Simulation summary

Mg on W's site in amorphous W39Si23N38, mean over sites by r²SCAN (remark: not checked against measurements; a learned potential made the glass) → E$_{sub}$ (vs. bulk Mg and bulk W) -0.49 eV